Pd2LaSb2 (P4/nmm, No. 129)
functional: r²SCAN+rVV10
energy of formation: -0.96 eV per atom

InZnGeSb3 (Cm, No. 8)
functional: r²SCAN+rVV10
energy of formation: -0.07 eV per atom

Y6GaS4 (Cmcm)
functional: r²SCAN+rVV10
energy of formation: -1.85 eV per atom

ZnK2Te2 (Ibam, No. 72)
functional: hybrid DFT (HSE06)
energy of formation: -1.01 eV per atom